LDA predicts that MnFe3 (P-6m2) has an E_f of -0.13 eV/atom.
SevenNet-0 (machine-learned potential) predicts that Au2PdPbO4 (I-4m2) has an E_f of -0.16 eV/atom.
optB88-vdW gives CuCoPtNi (Pmmm) (remark: doubtful: it includes the strain energy of another functional's geometry) an E_f of 0.02 eV/atom.
r²SCAN+rVV10 predicts that TiPtS2Se2 (C2/m) (remark: doubtful: it includes the strain energy of another functional's geometry) has an E_f of -0.85 eV/atom.
PBEsol predicts that BaClI (F-43m) has an E_f of -2.22 eV/atom.
PBEsol predicts that ZrSi3O8 (P-4m2) has an E_f of -2.91 eV/atom.
PBEsol predicts that AgRu (P-6m2) has an E_f of 0.59 eV/atom.
PBE predicts that Sr2TiTaSe6 (P4/mmm) has an E_f of -1.16 eV/atom.
PBEsol predicts that Fe4N (Pm-3m) has an E_f of -0.10 eV/atom. Experimentally, it has a formation enthalpy of -11.1 kJ/mol, or -0.023 eV/atom (roaldite, 298.15 K).
PET-OMat-S (machine-learned potential) predicts that CaZnNI (R3m) has an E_f of -0.60 eV/atom.
PBE predicts that BaNbAsO6 (P312) has an E_f of -2.29 eV/atom.
LDA gives W3ReSe8 (P-6m2) (remark: doubtful: it includes the strain energy of another functional's geometry) an E_f of -0.48 eV/atom.
PBEsol gives ScBi2RuO6 (R3) (remark: doubtful: it includes the strain energy of another functional's geometry) an E_f of -1.66 eV/atom.
MACE-MPA-0+D3(BJ) (machine-learned potential) gives AlB3N2P2 (Pmm2) an E_f of -0.19 eV/atom.
PBEsol predicts that Pb2SSe (Pmm2) has an E_f of -0.54 eV/atom.
PBEsol gives Na4RuIrO6 (C2) (remark: doubtful: it includes the strain energy of another functional's geometry) an E_f of -1.32 eV/atom.